DFT results

[r2SCAN+rVV10] TlSbO3 (space group P-31c): calculated offset of the lowest direct gap above the band gap Eg in a free-standing single layer = 0.27 eV, single-layer E_vac − E_VBM (E_vac − EF for a metal) = 5.97 eV, vacuum level difference across the freestanding monolayer = 0.00 eV, calculated Eg(monolayer) − Eg(bulk) = 0.74 eV, 2D magnetization M2D of a freestanding layer = 0 μB per nm²
[r2SCAN+rVV10] cesium tin oxide (Cs2Sn2O3) (space group Pmn2_1): calculated offset of the lowest direct gap above the band gap Eg in a free-standing single layer = 0.00 eV, single-layer E_vac − E_VBM (E_vac − EF for a metal) = 3.60 eV, vacuum level difference across the freestanding monolayer = 0.00 eV, calculated Eg(monolayer) − Eg(bulk) = 0.21 eV, 2D magnetization M2D of a freestanding layer = 0 μB per nm²
[r2SCAN+rVV10] Sb2Se2S (space group R-3m): calculated offset of the lowest direct gap above the band gap Eg in a free-standing single layer = 0.20 eV, single-layer E_vac − E_VBM (E_vac − EF for a metal) = 5.58 eV, vacuum level difference across the freestanding monolayer = 0.00 eV, calculated Eg(monolayer) − Eg(bulk) = 0.67 eV, 2D magnetization M2D of a freestanding layer = 0 μB per nm²
[r2SCAN+D4] PtSeS (space group P3m1): calculated offset of the lowest direct gap above the band gap Eg in a free-standing single layer = 0.12 eV, single-layer E_vac − E_VBM (E_vac − EF for a metal) = 6.27 eV, vacuum level difference across the freestanding monolayer = 0.74 eV, calculated Eg(monolayer) − Eg(bulk) = 1.41 eV, 2D magnetization M2D of a freestanding layer = 0 μB per nm²